Q: What does r²SCAN give for PtTa (Pm-3m, cubic)?
A: The calculated density is 18.53 g cm⁻³, the avg. NN distance r_NN is 2.797 Å, the lattice parameter a is 3.230 Å and the mean Pt-site bond distance (CN = 8) is 2.797 Å.

Q: What does r²SCAN give for Bi9Se4S2 (P-1)?
A: The calculated density is 8.001 g cm⁻³, the avg. NN distance r_NN is 2.803 Å, the lattice parameter a is 7.155 Å, the unit-cell parameter b is 7.377 Å, the c-axis length is 10.28 Å and the mean distance between the Bi site and its first-shell neighbors is 2.995 Å.

Q: What does r²SCAN give for TaTiNbMo3 (P21/m)?
A: The calculated density is 10.22 g cm⁻³, the avg. NN distance r_NN is 2.728 Å, the lattice parameter a is 6.473 Å, the unit-cell parameter b is 3.200 Å, the c-axis length is 10.04 Å and the β (conventional cell) is 107.7 degrees.

Task: estimate the r²SCAN result for GaIn3NSb3 (Pm, monoclinic).
Answer: calculated density 5.963 g cm⁻³, avg. NN distance r_NN 2.430 Å, lattice parameter a 5.949 Å, unit-cell parameter b 4.270 Å, c-axis length 8.698 Å and β (conventional cell) 90.36 degrees